{"formula": "clean Rh(111) surface versus an a-HfO₂ surface with 6.7 OH groups per nm²", "case": "initial uptake of tetrakis(dimethylamido)hafnium with no inhibitor, precursor pressure of 10 Pa", "xc": "transition-state theory on rev-vdW-DF2//r2SCAN+rVV10 (no better than guessing on published processes)", "remark": "this method missed its lab check on sticking probabilities; first steps on ideal surfaces, not a film's selectivity; one patch of a glass that a learned potential made; this approach missed its lab check on selectivity; uptake on Rh(111) may be too high", "log10 of the uptake rate on Rh(111) over that on HfO2 (150 °C)": 0.0, "log10 of the uptake rate on Rh(111) over that on HfO2 (250 °C)": 0.0, "log10 of the uptake rate on Rh(111) over that on HfO2 (350 °C)": 0.2}
{"formula": "bare molybdenum(110)", "case": "reaction MoO2Cl2 → MoO2Cl* + Cl* at a full inhibitor layer of pyridine (bound by pyridine → C5H4N* + ½ H2; 4.6 per nm²), in-plane cell area 1.54 nm², pressure of the gas 10 Pa", "xc": "transition-state theory on rev-vdW-DF2//r2SCAN+rVV10", "remark": "not checked against measurements; the adsorbed precursor is ionized, so this holds only at about one per cell; with estimated vibrations", "log10 of the rate constant of the reaction from the adsorbed state in s⁻¹ (400 °C)": 4.3}
{"formula": "bare Pt(111)", "case": "reaction MoCl5 → MoCl4* + Cl* at a full inhibitor layer of butanal (bound by butanal → C4H7O* + ½ H2; 5.4 per nm²), 1.67 nm² cell", "xc": "r2SCAN+rVV10", "remark": "not checked against measurements; the inhibitors move aside, over an unknown barrier; the reference layer relaxed to a lower form", "transition-state energy (relative to the separated reactants) [eV]": 0.41, "shift of the transition-state energy by the inhibitor (inhibited less uninhibited surface, each at its best site) [eV]": 3.52}
{"formula": "wurtzite-type CoO(0001) surface with a bridging OH coverage of 5.7 nm⁻² (model of the native oxide of Co)", "case": "H2O adsorbed on a full inhibitor layer of ethanol (bound by EtOH + OH* → C2H5O* + H2O; 5.7 per nm²), in-plane cell area 1.40 nm², pressure of the gas 10 Pa", "xc": "transition-state theory on rev-vdW-DF2//r2SCAN+rVV10", "remark": "r2SCAN+rVV10 missed its lab check on layers' densities and losses; includes a rearrangement of the surface; the reference surface relaxed to a lower form; this method nearly closes the oxide's gap", "log10 of the equilibrium fractional coverage by the intact molecule, ignoring reactions (250 °C)": -6.3}
{"formula": "bare tungsten(110)", "case": "reaction Mo(NtBu)2(NMe2)2 → Mo(NtBu)(NMe2)2* + NtBu* (Mo(NtBu)2(NMe2)2 = bis(tert-butylimido)bis(dimethylamido)molybdenum) at a full inhibitor layer of butanethiol (bound by BuSH → C4H9S* + ½ H2; 6.1 per nm²), less one molecule per cell,, 1.48 nm² periodic slab model", "xc": "rev-vdW-DF2//r2SCAN+rVV10", "remark": "not checked against measurements; a surface atom is drawn up, over an unknown barrier; from a constrained structure, not a true saddle; its electronic state is in doubt; the reference layer relaxed to a lower form", "transition-state energy (relative to the separated reactants) [eV]": 7.29, "activation barrier (from the adsorbed state) [eV]": 7.96, "shift of the transition-state energy by the inhibitor (inhibited less uninhibited surface, each at its best site) [eV]": 11.75}
{"formula": "a-MoO₃ surface (4.1 OH nm⁻²) representing the native oxide of molybdenum", "case": "reaction Ru(tmm)(CO)3 → Ru(tmm)(CO)2* + CO (Ru(tmm)(CO)3 = tricarbonyl(trimethylenemethane)ruthenium) at a full inhibitor layer of butanethiol (bound by BuSH + OH* → C4H9S* + H2O; 4.1 per nm²), less one molecule per cell,, 1.46 nm² periodic slab model", "xc": "HSE06-D3(BJ)//r2SCAN+rVV10", "remark": "not checked against measurements; from a constrained structure, not a true saddle; one patch of a glass that a learned potential made", "transition-state energy (relative to the separated reactants) [eV]": 1.56, "activation barrier (from the adsorbed state) [eV]": 2.27, "shift of the transition-state energy by the inhibitor (inhibited less uninhibited surface, each at its best site) [eV]": 0.52}
{"formula": "bare copper(111)", "case": "H2 adsorbed on a full inhibitor layer of butanoic acid (bound by nPrCOOH → C4H7O2* + ½ H2; 6.1 per nm²), 1.48 nm² periodic slab model", "xc": "RPBE//r2SCAN+rVV10", "remark": "r2SCAN+rVV10 missed its lab check on layers' densities and losses", "molecular adsorption energy (negative if bound) [eV]": 0.46}
{"formula": "bare ruthenium(0001)", "case": "reaction RuO4 → RuO3* + O* at a full inhibitor layer of 1-octanethiol (bound by OctSH → C8H17S* + ½ H2; 5.7 per nm²), 1.57 nm² periodic slab model", "xc": "optB88-vdW//r2SCAN+rVV10", "remark": "not checked against measurements; from a constrained structure, not a true saddle; the inhibitors move aside, over an unknown barrier; the top may be a constrained point on the way into the layer", "transition-state energy (relative to the separated reactants) [eV]": 0.13, "shift of the transition-state energy by the inhibitor (inhibited less uninhibited surface, each at its best site) [eV]": 4.69}